* Sn<sub>2</sub>Zn<sub>2</sub>AgCu<sub>3</sub>S<sub>8</sub> (No. 1): r2SCAN+SOC energy relative to the composition-weighted average of Cu<sub>2</sub>ZnSnS<sub>4</sub> and Ag<sub>2</sub>ZnSnS<sub>4</sub> in their Pmc21 forms 5.335 meV/atom